DFT results

Task: estimate the RPBE result for C [Fd-3m] (in hydrostatic tension).
Answer: hydrostatic tensile stress (at 12% mean linear strain) 73.1 GPa, hydrostatic tensile stress (at 14% mean linear strain) 75.7 GPa, hydrostatic tensile stress (at 16% mean linear strain) 76.7 GPa, hydrostatic tensile stress (at 18% mean linear strain) 76.5 GPa, hydrostatic tensile stress (at 20% mean linear strain) 75.3 GPa and hydrostatic tensile stress (at 22% mean linear strain) 73.3 GPa

Task: estimate the LDA result for HfO2 (polar orthorhombic Pca2₁) doped with Co on 3.12% of the cation sublattice and charge-balanced by vacancies on 1.56% of O sites (cell and ions relaxed to zero stress, single Hf31CoO63 SQS cell, single-domain state, 1 along the long axis, 3 along P measured from the fluorite phase) (remark: not checked against measurements; the gap is narrow, which makes responses unsure).
Answer: piezoelectric constant e33 -1.42 C/m², piezoelectric constant e31 -1.25 C/m², piezoelectric constant e32 -1.43 C/m², piezoelectric constant e15 -0.17 C/m² and piezoelectric constant e24 0.68 C/m²

Task: estimate the HSE06 on r2SCAN+rVV10 geometries result for polar orthorhombic (Pca21) Hf0.5Zr0.5O2 with La on 12.5% of the cation sites and Ta on 12.5% of the cation sites (stress-free, one quasi-random Hf12Zr12La4Ta4O64 cell, lowest unconstrained path found for polarization reversal in 32 formula units) (remark: the polar phase is strongly distorted).
Answer: computed band gap (at the transition state) 5.3 eV

Task: estimate the r2SCAN-D4/SMD//B3LYP-D4 result for Si–Sn bond cleavage in SiF3-SnH3 (a cluster model of SiGeSn) by HF2⁻ in aqueous solution (with 3 extra explicit water molecules and 1 M etchant, via an associative route other than the lowest route identified) (remark: this method missed its lab check; rough, as a constrained structure stands in for a saddle).
Answer: Gibbs energy barrier at 25 °C (largest rise from the reactants or any minimum reached first) 23.2 kJ/mol

Q: What does transition-state theory on optB88-vdW//r2SCAN+rVV10 give for the reaction [C6H6N]* + Ru(EtCp)2 → EtCp* + [C6H6N]Ru(EtCp) (Ru(EtCp)2 = bis(ethylcyclopentadienyl)ruthenium) at a full inhibitor layer of aniline (bound by aniline + OH* → C6H6N* + H2O; 4.5 per nm²) on amorphous Al2O3 with 7.2×10¹⁴ OH/cm² (in-plane cell area 1.11 nm², pressure of the gas 10 Pa) (remark: not checked against measurements; a surface atom is drawn up, over an unknown barrier; an inhibitor lifts off the surface, over an unknown barrier; from a constrained structure, not a true saddle; one patch of a glass that a learned potential made; the slab has a lower form; with estimated vibrations)?
A: The Arrhenius activation energy of the reaction from the adsorbed state (250 °C) is 5.73 eV, the log10 of the rate constant of the reaction from the adsorbed state in s⁻¹ (250 °C) is -43.3 and the log10 of the reaction probability per collision (250 °C) is -54.2.

Q: What does rev-vdW-DF2//r2SCAN+rVV10 give for the reaction BH3(g) → BH2* + H* (dissociative adsorption) at two bonded surface atoms (bare Ge and bare Ge) on otherwise H-covered Ge(110) (1.36 nm² cell) (remark: r2SCAN+rVV10 missed its lab check on barriers)?
A: The activation barrier (from the start of the path) is 0.29 eV, the transition-state energy (relative to the separated reactants) is -0.68 eV and the reverse barrier is 0.35 eV.

Task: estimate the B2GP-PLYP-D3(BJ)//ωB97X-D3(BJ) result for the GaCl⁻ + AsH3 channel of dissociative attachment to GaCl(AsH3) in the gas phase (remark: not checked against measurements).
Answer: thermochemical threshold energy at 0 K 0.00 eV

Task: estimate the LAK on r2SCAN geometries result for an O atom (bonded to 1 In, 1 Ga and 1 Zn; 3.36 Å from the defect) at an O vacancy holding one H (charge +1; as H on metal; the missing O was bonded to 2 In and 2 Zn; nearest metals In at 2.0 Å, Zn at 2.2 Å, In at 2.3 Å, Zn at 2.6 Å and In at 3.4 Å) in amorphous oxide with a metal composition of In:Ga:Zn = 4:2:3 (remark: such values missed their lab check; a learned potential made the glass).
Answer: quadrupole coupling C_Q of ¹⁷O 3.86 MHz

Q: What does HSE06 give for the point defect Br_{C} in 3C-carborundum?
A: The transition level above valence band (+3/+2) is 1.39 eV, the transition level below conduction band (+3/+2) is 0.84 eV, the transition level above valence band (+2/+1) is 1.72 eV and the transition level below conduction band (+2/+1) is 0.51 eV.

Task: estimate the transition-state theory with Eckart tunneling on PBE0-D3(BJ)//ωB97X-D3(BJ) result for the gas-phase protolysis Ni(CH2CHCH2)Cp + HI → NiCpI + CH3CHCH2 (remark: the same calculation in ωB97M-V missed its lab check on rates; needs a change of spin, so may be far slower).
Answer: log10 of the rate constant in cm³ molecule⁻¹ s⁻¹ (100 °C, triplet path, high-pressure limit) -19.8, log10 of the rate constant in cm³ molecule⁻¹ s⁻¹ (200 °C, triplet path, high-pressure limit) -18.0, log10 of the rate constant in cm³ molecule⁻¹ s⁻¹ (300 °C, triplet path, high-pressure limit) -16.8 and log10 of the rate constant in cm³ molecule⁻¹ s⁻¹ (400 °C, triplet path, high-pressure limit) -15.9

Q: What does HSE06 on r2SCAN geometries give for Ge (Fd-3m) with As on 1.56% of the Ge sites (6.8×10²⁰ cm⁻³) (periodic array of neutral dopants, at the undoped r2SCAN lattice, no spin-orbit coupling, conduction band edge taken at L) (remark: this method missed its lab check; the sampled k-points may miss some valleys)?
A: The Fermi level above the valence band edge is 1.064 eV, the rise of the absorption edge is 0.390 eV, the optical effective mass of the electrons is 0.173 m_e and the unscreened plasma energy is 2.34 eV.

Task: estimate the RPBE//r2SCAN+rVV10 result for the reaction SiMe2(NMe2)2 → SiMe2(NMe2)* + NMe2* (dissociative adsorption) on bare monoclinic HfO2(-111) (1.31 nm² cell) (remark: not checked against measurements).
Answer: adsorption energy before reaction (negative if bound) 0.53 eV, reaction energy (from the separated reactants to the product) 0.86 eV and reaction energy (from the separated reactants to the product, at the best site found) -0.34 eV

Task: estimate the r2SCAN+rVV10 result for a full inhibitor layer of 1-octanethiol (bound by OctSH → C8H17S* + ½ H2) on clean (0001) facet of Ru (1.57 nm² supercell, coverage of 5.7 molecules/nm²) (remark: this method missed its lab check on layers' densities and losses).
Answer: mean reaction energy per molecule -2.77 eV and reaction energy of putting back the most weakly held molecule -2.88 eV

Q: What does ωB97M-V/C-PCM//B3LYP-D4 give for HF-mediated Ti–O bond scission in the TiO2 model cluster TiF3-OTi(OH)3 in water (alternative path (not the lowest found) with the incoming ligand adding to the metal first, 3 extra explicit waters, 1 M etchant) (remark: this method missed its lab check; the metal has fewer neighbors than in many solids, so may react far more easily than its film; the metal may hold too few waters; ωB97M-V's barriers on metals are below measured ones; forms with a further bridge, which can be much lower, were left out)?
A: The Gibbs energy barrier at 25 °C (largest rise from the reactants or any minimum reached first) is 53.9 kJ/mol.

Q: What does HSE06 on r2SCAN+rVV10 geometries give for single-layer MoSe2 capped with one H-WSTe layer (Te-W-S, S outermost) in AbA-BaB stacking order (site order bottom to top, uppercase = anion, coherently strained layers) (remark: not checked against measurements)?
A: The computed band gap is 0.8 eV.

Task: estimate the PBEsol ΔSCF on r2SCAN+rVV10 geometries result for a surface Mo atom (bonded to 10 Mo, and to N and C of the adsorbate; level with the adsorbate-free surface's top heavy atom; one of 2 alike) beside intact adsorbed 1,3-dimethylimidazol-2-ylidene on uncovered (110) face of molybdenum (surface concentration Γ = 0.89 nm⁻²) (remark: its lab check passed, but had no case like this).
Answer: core-level Mo 3d5/2 binding energy (from the Fermi level, calibrated to one measured line) 227.95 eV and core-level Mo 3d5/2 binding-energy shift (relative to the substrate's own line) 0.06 eV

Task: estimate the PBE0-D3(BJ)/SMD//B3LYP-D4 result for the aqueous cleavage of the Si-N bond of Si(SiH3)(NH2)2-NHSiH3 (a cluster model of silicon-rich nitride) by HF2⁻ (with 3 extra explicit water molecules and 1 M etchant, via an associative route other than the lowest route identified) (remark: this method missed its lab check; ωB97M-V's Si-N barriers are far below those from measured etch rates).
Answer: Gibbs energy barrier at 25 °C (largest rise from the reactants or any minimum reached first) 76.5 kJ/mol

Task: estimate the HISS result for a near-interface O vacancy in a-SiO2/β-Ga2O3(-201) (within a-SiO2, 1.4 Å beyond interface 1, first shell of 2 Si) (remark: one site in one model; not converged with the cell's size; the same calculation in HSE06 missed its lab check).
Answer: transition level above valence band of β-Ga2O3 (+2/0) 4.01 eV

Task: estimate the HSE06 result for WGe2 [Pnma] (r2SCAN structure, axes b < a < c).
Answer: ballistic conductance per area (across the (111) plane) 0.0823 ×10¹⁵ S/m²

Task: estimate the HSE06 (relaxed in HSE06) + transition-state theory with r2SCAN prefactors result for V_O in low-density a-InGaZnO4 (4.75 g/cm³) (168-atom supercell, sample 6) (remark: a learned potential made the glass; not checked against measurements).
Answer: log10 of the defect's diffusivity in cm²/s (at 100 °C, Fermi level at the conduction band minimum, with trapping at charge 0) -29.7, log10 of the defect's diffusivity in cm²/s (at 200 °C, Fermi level at the conduction band minimum, with trapping at charge 0) -23.4, log10 of the defect's diffusivity in cm²/s (at 300 °C, Fermi level at the conduction band minimum, with trapping at charge 0) -19.3 and log10 of the defect's diffusivity in cm²/s (at 400 °C, Fermi level at the conduction band minimum, with trapping at charge 0) -16.4

Q: What does transition-state theory on RPBE with r2SCAN+rVV10's prefactor give for a single Ru adatom on the Cu_0.75Pb_0.25 top layer of Cu(111) (remark: not checked against measurements; the adatom is metastable, as it's lower once it enters or rearranges the surface; functionals disagree on its spin; the added element's arrangement is assumed)?
A: The rate per path of hopping in the easiest direction (25 °C) is 0.17 s⁻¹, the rate per path of hopping in the easiest direction (100 °C) is 77 s⁻¹, the rate per path of hopping in the easiest direction (250 °C) is 81000 s⁻¹ and the rate per path of hopping in the easiest direction (400 °C) is 3.9e+06 s⁻¹.

Task: estimate the r²SCAN result for an O atom (bonded to 2 In and 2 Zn; 3.60 Å from the defect) at interstitial H (charge +1; as a hydroxyl; nearest metals Zn at 2.5 Å, Zn at 2.6 Å, In at 2.8 Å, Zn at 2.9 Å and Zn at 3.0 Å) in amorphous oxide with a metal composition of In:Ga:Zn = 2:1:2 (remark: such values missed their lab check; a learned potential made the glass).
Answer: quadrupole coupling C_Q of ¹⁷O -1.83 MHz and field-gradient asymmetry η 0.63

Task: estimate the PBEsol on r2SCAN geometries result for W at an Ti site in a-Ti42C17N41 (averaged over sites) (remark: not checked against measurements; a learned potential made the glass; sites were chosen for an easy hop of the host's atom).
Answer: binding energy to a neighbouring Ti vacancy (positive if they attract) 0.11 eV, barrier to hop into a neighbouring Ti vacancy 2.09 eV and activation energy of the vacancy hop relative to Ti's own (barrier difference less binding) 0.61 eV

Q: What does PW6B95-D3(BJ)//ωB97X-D3(BJ) give for the gas-phase protolysis MoCp(CO)2(NO) + HCl → MoCl(CO)2(NO) + CpH (remark: the same calculation in ωB97M-V missed its lab check on activation energies)?
A: The activation enthalpy at 298 K (from separated reactants, singlet path) is 105.3 kJ/mol.